First-principles data

Crystal, Symmetry, System, Method, Remark, Result
rutile TiO2 supercell (16 formula units) with 1 Ce substituting for Ti, -, "stress-free, space group Fmm2, the ideal rutile cell's axes a ≤ b", LDA, the same calculation in PBEsol on the r2SCAN+rVV10 structure missed its lab check; the rutile cell can't hold a distortion that may lower it; its symmetry isn't settled, a-axis high-frequency permittivity ε∞ 7.39; high-frequency dielectric constant along b 7.39; optical permittivity ε∞ along c 8.73
GaP, "F-43m, no. 216", "P-site Si at the 30° Ga-core Shockley partial, Burgers vector 1/6⟨112⟩, line along ⟨110⟩, glide plane (111), core structure: glide set, with its core atoms paired along the line, one defect per 15.4 Å of line", r2SCAN, "this method missed its lab check in Si; includes the potential of a charged line, which depends on the cell", "dislocation binding energy for a Fermi level 0.42 eV above the valence band maximum, positive if attractive 0.74 eV; dislocation binding energy for a Fermi level 1.47 eV above the valence band maximum, positive if attractive 0.14 eV"